Simulation summary

1. 4H-SiC (P63mc), F on C's site next to a vacancy of C, on the quasi-cubic site of C and the quasi-cubic site of C, net spin 1 μB at charge +2 and 0 μB at charge +1, in a metastable form at charge +1: DD-r2SCAN transition level above valence band (+2/+1) 1.50 eV, transition level below conduction band (+2/+1) 2.00 eV
2. Ni on W's site beside an adatom of H in free-standing monolayer 2H-WS2: r2SCAN+rVV10 (remark: such values missed their lab check) transition level above valence band (+1/0) 0.36 eV, transition level below conduction band (+1/0) 1.61 eV, transition level relative to the vacuum level (+1/0) -5.59 eV, transition level above valence band (0/-1) 1.30 eV, transition level below conduction band (0/-1) 0.67 eV, transition level relative to the vacuum level (0/-1) -4.65 eV